Computed values

Task: estimate the revPBE result for wolframite-type MoMnO4 (remark: in its own antiferromagnetic order).
Answer: net magnetic moment μ 0.00 μ_B/atom